DFT results

At the r²SCAN level, a Ga atom (bonded to 5 O; 3.61 Å from the defect) at interstitial H (charge -1; as a hydroxyl; nearest metals Ga at 2.5 Å, Ga at 2.6 Å, In at 2.8 Å, Ga at 2.8 Å and Ga at 3.6 Å) in amorphous 1:4:1 indium-gallium-zinc oxide (remark: not checked against measurements; a learned potential made the glass; metals trap two of the electrons, and in HSE06 such forms are almost never as stable as charge +1; without the cell's charged background, about 0.2 eV higher per unit of positive charge; with the core hole its sign may differ) shows an initial-state Ga 1s core-level binding energy shift relative to the Ga average in the defect-free film of -0.42 eV and a Ga 1s binding energy shift in the initial-state approximation, relative to the same atom without the defect of 0.10 eV.

According to r²SCAN, a Ga atom (bonded to 4 O; 3.71 Å from the defect) at interstitial H (charge -1; as H on metal; nearest metals Ga at 1.6 Å, Zn at 1.8 Å, Ga at 2.9 Å, Ga at 3.2 Å and Zn at 3.2 Å) in non-crystalline Ga-Zn oxide of metal composition Ga:Zn = 2:1 (remark: not checked against measurements; a learned potential made the glass; usually not the lowest form at this charge; without the cell's charged background, about 0.2 eV higher per unit of positive charge; with the core hole its sign may differ) has an initial-state Ga 1s core-level binding energy shift relative to the Ga average in the defect-free film of -0.44 eV and a Ga 1s binding energy shift in the initial-state approximation, relative to the same atom without the defect of -0.11 eV.

At the r²SCAN level, a Ga atom (bonded to 4 O; 2.25 Å from the defect) at interstitial H (charge +1; as a hydroxyl; nearest metals Ga at 2.3 Å, Ga at 2.5 Å, Ga at 2.5 Å, Ga at 2.7 Å and Ga at 3.2 Å) in non-crystalline In-Ga oxide of metal composition In:Ga = 1:5 (remark: not checked against measurements; a learned potential made the glass; without the cell's charged background, about 0.2 eV higher per unit of positive charge; with the core hole its sign may differ) shows an initial-state Ga 1s core-level binding energy shift relative to the Ga average in the defect-free film of -0.04 eV and a Ga 1s binding energy shift in the initial-state approximation, relative to the same atom without the defect of 0.12 eV.

According to r²SCAN, a Ga atom (with a share of the trapped electrons; neighbours O at 1.86, 1.89 and 1.91 Å; nearest metal Ga at 2.40 Å; 1.43 Å from the defect) at an O vacancy with one H 2.2 Å away (charge -1; as H on metal; the missing O was bonded to 2 Ga and 1 Zn; the metals nearest to the vacant site are Ga at 1.4 Å, Ga at 1.6 Å, Zn at 2.4 Å, Ga at 2.7 Å and Zn at 3.1 Å) in non-crystalline Ga-Zn oxide of metal composition Ga:Zn = 5:1 (remark: not checked against measurements; a learned potential made the glass; metals trap two of the electrons; without the cell's charged background, about 0.2 eV higher per unit of positive charge; with the core hole its sign may differ) has an initial-state Ga 1s core-level binding energy shift relative to the Ga average in the defect-free film of -0.16 eV and a Ga 1s binding energy shift in the initial-state approximation, relative to the same atom without the defect of 0.03 eV.

According to r²SCAN, a Ga atom (bonded to 4 O; 3.44 Å from the defect) at interstitial H (charge -1; as a hydroxyl; nearest metals Ga at 2.5 Å, Ga at 2.6 Å, Zn at 2.6 Å, Zn at 2.9 Å and Zn at 3.4 Å) in non-crystalline Ga-Zn oxide of metal composition Ga:Zn = 1:1 (remark: not checked against measurements; a learned potential made the glass; metals trap two of the electrons; includes a lasting rearrangement of the glass; without the cell's charged background, about 0.2 eV higher per unit of positive charge; with the core hole its sign may differ) has an initial-state Ga 1s core-level binding energy shift relative to the Ga average in the defect-free film of -0.15 eV and a Ga 1s binding energy shift in the initial-state approximation, relative to the same atom without the defect of -0.38 eV.

According to r²SCAN, a Ga atom (bonded to 5 O; 3.78 Å from the defect) at an O vacancy (charge 0; the missing O was bonded to 3 Ga; nearest metals Ga at 1.5 Å, Ga at 1.6 Å, Ga at 2.1 Å, Ga at 3.2 Å and Ga at 3.4 Å) in non-crystalline Ga2O3 (remark: not checked against measurements; a learned potential made the glass; with the core hole its sign may differ) has an initial-state Ga 1s core-level binding energy shift relative to the Ga average in the defect-free film of 0.26 eV and a Ga 1s binding energy shift in the initial-state approximation, relative to the same atom without the defect of 0.28 eV.

At the r²SCAN level, a Ga atom (bonded to 4 O; to 5 O without the defect; 1.97 Å from the defect) at an O vacancy with two H 3.5 and 4.1 Å away (charge 0; as two H on metals; the missing O was bonded to 1 In and 2 Ga; the metals nearest to the vacant site are Ga at 2.0 Å, In at 2.0 Å, Ga at 2.3 Å, In at 3.0 Å and In at 3.5 Å) in non-crystalline In-Ga oxide of metal composition In:Ga = 1:2 (remark: not checked against measurements; a learned potential made the glass; with the core hole its sign may differ) shows an initial-state Ga 1s core-level binding energy shift relative to the Ga average in the defect-free film of 0.37 eV and a Ga 1s binding energy shift in the initial-state approximation, relative to the same atom without the defect of 0.74 eV.